α-cristobalite SiO2(101) surface with 4.9 single silanol groups per nm², surface O atom (bonded to Si, and to Sn of the adsorbate; 0.4 Å below the adsorbate-free surface's top heavy atom) beside the adsorbed product of the step O-Sn(NMe2)3* + O3 → O-Sn(NMe2)2(NMeCH2-OOOH)* (earlier: Sn(NMe2)4 binds at O-H and loses NMe2 as HNMe2), adsorbate coverage of 0.61 per nm²
functional: r2SCAN+rVV10
remark: the product may have lower forms
interatomic distance between bonded O and Si atoms: 1.60 Å
bond length between surface O and adsorbate Sn: 1.95 Å